rutile TiO2 (P42/mnm), Re on Ti's site, charge 0, spin 3/2, about D2h symmetry, nucleus: Ti with 6 O at 1.92 to 2.00 Å, 2.99 Å from the atom with the most spin, mean of 2 alike; HSE06 hybrid DFT (remark: not checked against measurements; the sign means little, as η is near 1); ⁴⁷Ti quadrupolar coupling constant -16.3 MHz; η_EFG 0.98